r2SCAN+rVV10 run on As2Te3 in P-3c1, No. 165 finished: formation energy = 0.0 eV atom⁻¹; vs experiment: As2Te3 (C2/m): formation enthalpy -9 kcal/mol, or -0.0781 eV/atom (298 K)
r²SCAN run on Ta3Sn3In4S20 in P1, No. 1 finished: formation energy = -0.7 eV atom⁻¹
r2SCAN+rVV10 run on RbLiSe in P4/nmm finished: formation energy = -1.4 eV atom⁻¹
r²SCAN run on LiCa6Nb16O32 in P2 finished: formation energy = -2.8 eV atom⁻¹